Computed values

| crystal | symmetry | system | method | remark | result |
|---|---|---|---|---|---|
| the aqueous cleavage of the Ga-O bond of Ga(OH)2(H2O)-OSi(OH)3 (a cluster model of a silicate of Ga) by HF with H3O⁺ | - | 3 further explicit waters, etchant at 1 mol/L, its parts already together, a path on which the metal first binds the new group | ωB97M-V/C-PCM//B3LYP-D4 | this method missed its lab check; the metal has fewer neighbors than in many solids, so may react far more easily than its film; the metal may hold too few waters; ωB97M-V's barriers on metals are below measured ones; forms with a further bridge, which can be much lower, were left out | Gibbs free energy barrier at 25 °C (largest rise from the reactants or any preceding minimum) 48.4 kJ/mol; decadic logarithm of the Eyring–Polanyi rate per bond in s⁻¹ at 25 °C with the pre-formed etchant complex at 1 mol dm⁻³ 4.3 |
| zinc-blende ZnSe | F-43m | B on Zn's site, with the pure elements as reservoirs | HSE06 | not checked against measurements | formation energy with the Fermi level at midgap 2.52 eV; stable charge state q at midgap EF 1 e; defect formation energy at the valence band maximum (q = +1) 1.31 eV |
| H-terminated Si(100)-(2×1) with one H per dimer atom | - | reaction Si-H* + Hf(NEt2)4 → Si-Hf(NEt2)3* + HNEt2 (ligand exchange on a hydrogen-ended surface), in-plane supercell area 1.18 nm² | RPBE//r2SCAN+rVV10 | not checked against measurements; a lower path may exist; crowded by its periodic images | ΔE‡ (from the adsorbed state) 0.94 eV; ETS − E(separated reactants) 1.54 eV; Ea,rev (from adsorbed products) -0.26 eV |
| native cobalt oxide, modelled as wurtzite CoO(0001) with 5.7 bridging OH/nm² | - | reaction Ru(tmm)(CO)3 → C7H5O3Ru* + H* (by C-H scission, and then H2O leaves to the gas; Ru(tmm)(CO)3 = tricarbonyl(trimethylenemethane)ruthenium) at a full inhibitor layer of acetylacetone (enol) (bound by Hacac + OH* → C5H7O2* + H2O; 2.8 per nm²), in-plane cell area 1.40 nm² | rev-vdW-DF2//r2SCAN+rVV10 | not checked against measurements; this method nearly closes the oxide's gap | energy of the transition state with respect to the separated reactants 1.61 eV; barrier height measured from the adsorbed state 2.13 eV; ETS(inhibited) − ETS(uninhibited), each at its best site 1.28 eV; reaction energy with the products still adsorbed, referenced to the separated reactants 1.40 eV; reaction energy from the separated reactants to the separated products 2.22 eV |
| the aqueous cleavage of the Si-N bond of Si(OH)3-NHBH2 (a cluster model of SiBN) by HF2⁻ | - | 3 further explicit waters, etchant at 1 mol/L, associative path | r2SCAN-D4/SMD//B3LYP-D4 | this method missed its lab check; in ωB97M-V/SMD it lies below a neighboring minimum, so is no barrier from that side | ΔG(separated reactants → TS2) at 25 °C (H transfer) 54.7 kJ/mol |
| [Mn(HO2)2(H2O)4]⁺ cation in water | - | octahedral, quintet, ligand bound by 2 O, protonated at O ×2; ligand, in any protonation state: peroxide | ωB97M-V/SMD//B3LYP-D4 with no outer waters | - | intrinsic atomic orbital partial charge on manganese 1.64 e; mean intrinsic atomic orbital (IAO) charge per HO2 ligand -0.53 e; average IAO charge per water ligand 0.10 e; highest IAO charge on any H atom 0.444 e; spin population ρs(Mn) 3.98 |
| Al-terminated γ-TiAl(110) with one Al atom replaced by Sb at a depth of 2.7 Å | - | 4-atom cell indexing | r2SCAN+rVV10 on rescaled rev-vdW-DF2 geometries | the same calculation in rev-vdW-DF2 missed its lab check on pure metals; the slab may have a lower magnetic state | energy change on replacing one aluminum atom with antimony drawn from gaseous SbH3 less 3/2 H2, the removed atom going to solid aluminum -1.13 eV; energy change on moving the impurity to this site from an equivalent site 5.5 Å below the surface 0.05 eV |
| the reaction Rh(CH3)(CO)2* → Rh(CO)2* + CH3* on Rh(111) | - | - | harmonic transition-state theory on rev-vdW-DF2 | this method missed its lab check on barriers | log₁₀ of the forward rate constant kf (s⁻¹) at 200 °C 10.0; log₁₀ of the forward rate constant kf (s⁻¹) at 300 °C 10.4; log₁₀ of the forward rate constant kf (s⁻¹) at 400 °C 10.7; log10 of the backward rate constant in site⁻¹ s⁻¹ at 300 °C and unit coverages 9.3 |
| OH-terminated amorphous HfO2 (6.7 OH nm⁻²) | - | reaction HCOOH → O2CH* + H* (by O-H scission), in-plane cell area 1.19 nm² | r2SCAN+rVV10 | one patch of a glass that a learned potential made; the saddle may be that of another motion | dTS(H–O) of the bond formed in the reaction 1.45 Å; dTS(O–Hf) of the bond formed in the reaction 3.50 Å; dTS(O–H) of the bond cleaved in the reaction 1.05 Å; TS imaginary frequency (lower bound) 26 cm^-1 |
| Li7Sn2 | Cmmm | r2SCAN-relaxed structure, c < a < b | r2SCAN with spin–orbit coupling | - | average Fermi velocity 6.02 ×10⁵ m/s |
| hexagonal La2O3(0001) surface with a hydroxyl density of 10.0 OH/nm² | - | full inhibitor layer of butanethiol (bound by BuSH + OH* → C4H9S* + H2O), 1.20 nm² supercell, coverage of 5.8 molecules/nm² | r2SCAN+rVV10 | the slab has a lower form | diameter of the largest hole left once the weakest-bound molecule is removed 2.3 Å; van der Waals footprint of the molecules as a fraction of the surface area 0.98; largest gap diameter 0.8 Å; mean height of the topmost atoms of the molecules above the surface 6.4 Å |
| alpha-Al2O3 | R-3c | interstitial Ru, net spin 2 μB at charge +4 and 1 μB at charge +3 | HSE06 | the same atoms are lower as another defect; it has rearranged away from the named sites; an unsure charge correction | ΔQ (+4/+3) 1.14 amu^½ Å; largest single-atom relaxation between charge states +4 and +3 0.10 Å |
| Co adatom layer on Co/Si-terminated CoSi2(110) | - | slab cell with a surface area of 1.21 nm² | RPBE//rev-vdW-DF2 | not checked against measurements; the surface itself rearranges; lies above a mixture of thinner and denser layers in rev-vdW-DF2 | average formation energy per adsorbed species at 9.9 per square nanometre, referred to solid cobalt -0.07 eV; average formation energy per adsorbed species at 14.8 per square nanometre, referred to solid cobalt 0.13 eV |
| hydrogenated amorphous silicon carbon nitride (SiCN:H) with 21 at.% H (model composition Si46N32C26H28) | - | reaction Si-H + HF → Si-F + H2 of one molecule with one Si-H bond, at one 1.49 Å bond picked as typical, with the attacked Si bonded to H at 1.49, N at 1.81, C at 1.94 and C at 2.13 Å, and the leaving H to 1 Si | PBE0-D3(BJ) on r2SCAN+rVV10 geometries | not checked against measurements; the glass is a bond-switching model; this glass's gap and easiest reactions may be those of defects | E(pre-reaction complex) − E(empty glass) − E(free molecule) -0.95 eV |
| reaction Ni(EtCp)2* → Ni(EtCp)* + (EtCp)* on Ni/Si-terminated NiSi(111) | - | - | r2SCAN+rVV10//rev-vdW-DF2 | this method puts whole depositions too far uphill | ΔEr (each adsorbed species calculated separately) -3.13 eV |
| oxygen vacancy near the a-Al2O3/a-InGaZnO4 interface | - | 0.6 Å into the amorphous Al2O3 from interface 1, total charge +1, reaction: H in the O vacancy → the vacancy + H on a nearby anion | r2SCAN | one path at one site in one model; may include a change elsewhere in the stack; not checked against measurements | energy barrier from the initial state to the transition state 1.58 eV |
| elementary step Al(CH3CH(CH2)CH3)3Cl* + RhCl2* → Al(CH3CH(CH2)CH3)2Cl* + Rh(CH3CH(CH2)CH3)Cl2* on the mixed Al/Rh termination of RhAl(110) | - | - | harmonic transition-state theory on RPBE//rev-vdW-DF2 | an adsorbate has partly split; a much lower path may exist; further bonds break past the saddle | log10 of the backward rate constant in site⁻¹ s⁻¹ at 300 °C and unit coverages -3.9 |
| gas-phase ion-pair formation e⁻ + SbH2(SiMe3) → SbH(SiMe3)⁺ (rearranged) + H⁻ + e⁻ | - | - | B2GP-PLYP-D3(BJ)//ωB97X-D3(BJ) | not checked against measurements | 0 K thermochemical limit for the reaction 9.74 eV |
| Pca2₁ ZrO2 with 3.12% Ba on cation sites, compensated by vacancies on 1.56% of O sites | - | (111) film, -2% biaxial strain, one Zr31BaO63 SQS | r2SCAN+rVV10 | - | Born effective charge Z* of Ba (average) 2.88 e; Born effective charge Z* of Zr (average) 5.36 e; Born effective charge Z* of O (average) -2.68 e |
| aqueous half-reaction [VO(OH)3] + H2O + e⁻ ⇌ [VO(OH)3(H2O)]⁻ | - | - | LC-ωPBE-D3(BJ)/SMD//B3LYP-D4 with no outer waters and a literature proton hydration energy | the same calculation in ωB97M-V/SMD missed its lab check; the method's mean absolute error on like measurements is 0.44 V | E⁰ vs. standard hydrogen electrode -0.01 V |
| α-cristobalite SiO2(101) with 4.9 single silanols per nm² | - | band of the O-H stretch of weakly hydrogen-bonded OH bonded to Si (the lower in wavenumber of 2 such; one mode per cell) at the reacting site before the step O-MoCl4* + H2O → O-MoCl3(OH)* + HCl (earlier: MoCl5 binds at O-H and loses Cl as HCl), 1.6 nm² cell | r2SCAN+rVV10 | not checked against measurements | out-of-plane IR intensity per cell 120 km/mol |
| amorphous Ga-Zn-O with Ga:Zn = 5:1 | - | O atom (neighbours Ga at 1.86 Å (which has 4 O), Ga at 1.90 Å (5 O), Ga at 1.90 Å (5 O); 2.41 Å from the defect) at interstitial H (charge -1; as H on metal; nearest metals Ga at 1.5 Å, Ga at 1.8 Å, Ga at 3.0 Å, Ga at 3.1 Å and Ga at 3.2 Å) | HSE06 on r2SCAN geometries | such values missed their lab check; a learned potential made the glass; usually not the lowest form at this charge | nuclear quadrupole coupling constant C_Q of ¹⁷O 4.93 MHz; quadrupolar asymmetry parameter ηQ 0.14 |
| the aqueous cleavage of the Zn-O bond of Zn(OH)(H2O)2-OZn(OH)(H2O)2 (a cluster model of an oxide of In, Ga, Zn or Sn, such as IGZO or ITO) by H2SO4 | - | 3 further explicit waters, etchant at 1 mol/L, its parts already together, a path on which the metal first binds the new group | ωB97M-V/C-PCM//B3LYP-D4 | this method missed its lab check; the change with temperature is unreliable; the metal has fewer neighbors than in many solids, so may react far more easily than its film; the metal may hold too few waters; ωB97M-V's barriers on metals are below measured ones; forms with a further bridge, which can be much lower, were left out | decadic logarithm of the Eyring–Polanyi rate per bond in s⁻¹ at 80 °C with the pre-formed etchant complex at 1 mol dm⁻³ 7.4; decadic logarithm of the Eyring–Polanyi rate per bond in s⁻¹ at 160 °C with the pre-formed etchant complex at 1 mol dm⁻³ 8.3 |
| gas-phase reaction HfCp2Cl2 + Si(OH)2(OSiH3)2 → Hf(OSi(OH)(OSiH3)2)Cp2Cl + HCl | - | second reactant: a molecular model of a geminal silanol; surface modeled: silica | r2SCAN-D4//ωB97X-D3(BJ) | not checked against measurements; the saddle lies below the separated products | H(TS) − H(separated reactants) at 298 K on the singlet (S = 0) surface -14.8 kJ/mol |